First-principles data

Ca2La2Rh (space group P4/mmm, #123) was studied in r2SCAN, where its volume-specific absorption cross-section σ_abs/V of a small sphere in H₂O (400–700 nm) equals 30 μm²/μm³ and its volume-specific absorption cross-section σ_abs/V of a small sphere in H₂O (700–1350 nm) equals 6.7 μm²/μm³.